Calculations on PtNiTa6 in Pm-3, No. 200 with LAK (remark: doubtful: it includes the strain energy of another functional's geometry) yield an E_form of -0.25 eV/atom.
With HSE06, we obtain for AlIn2As3 in P3m1, No. 156 (remark: doubtful: it includes the strain energy of another functional's geometry) an E_form of -0.44 eV/atom.
Calculations on inverse perovskite InTi3N with r2SCAN yield an E_form of -0.98 eV/atom.
Calculations on ZnZrSc in P4/nmm, No. 129 with SevenNet-l3i5 (machine-learned potential) yield an E_form of -0.22 eV/atom.